Simulation summary

Within PET-MAD-S 1.6 (machine-learned potential), Ba3SiF2 (No. 71) is found to have a formation energy from the elements of -2.07 eV atom⁻¹.
Within DFT-PBEsol, CdMg7S6Se2 (P3m1) is found to have a formation energy from the elements of -1.26 eV atom⁻¹.
Hf3W2C2N3 (R3m) was studied in DFT-PBEsol, where its formation energy from the elements equals -0.92 eV atom⁻¹.
C7H3F2Sb (No. 11) was studied in r2SCAN+D4, where its formation energy from the elements equals -0.16 eV atom⁻¹.
Mn2FeNi9 (P-3m1) was studied in MS-B86bl (remark: doubtful: it includes the strain energy of another functional's geometry), where its formation energy from the elements equals -0.17 eV atom⁻¹.
Within DFT-HSE06, Sr2Pd4As3Sb (P-4m2) (remark: doubtful: it includes the strain energy of another functional's geometry) is found to have a formation energy from the elements of -0.88 eV atom⁻¹.
IrCo7 (No. 139) was studied in TM (remark: doubtful: it includes the strain energy of another functional's geometry), where its formation energy from the elements equals 0.08 eV atom⁻¹.
Within vdW-DF-cx, FeTi2Si2 (Immm) (remark: doubtful: it includes the strain energy of another functional's geometry) is found to have a formation energy from the elements of -0.72 eV atom⁻¹.
Within DFT-r2SCAN, Mg3AgFe2 (No. 123) (remark: doubtful: it includes the strain energy of another functional's geometry) is found to have a formation energy from the elements of 0.18 eV atom⁻¹.
Li8Pd (No. 139) was studied in DFT-PBEsol, where its formation energy from the elements equals -0.11 eV atom⁻¹.
Within DFT-PBEsol, CdCu2GeSe2Te2 (No. 42) is found to have a formation energy from the elements of -0.21 eV atom⁻¹.
Within MACE-MPA-0 (machine-learned potential), Fe2Ni3Co (No. 156) is found to have a formation energy from the elements of 0.05 eV atom⁻¹.
PdNi7Ge4 (P-3m1) was studied in SevenNet-0 (machine-learned potential), where its formation energy from the elements equals -0.32 eV atom⁻¹.
YCuHf2N4 (Cmcm) was studied in DFT-r2SCAN (remark: doubtful: it includes the strain energy of another functional's geometry), where its formation energy from the elements equals -1.61 eV atom⁻¹.
Within DFT-HSE06, GaIn4Ti5 (No. 123) (remark: doubtful: it includes the strain energy of another functional's geometry) is found to have a formation energy from the elements of -0.29 eV atom⁻¹.
CoPd6Si7 (No. 123) was studied in PET-OMat-S (machine-learned potential), where its formation energy from the elements equals -0.28 eV atom⁻¹.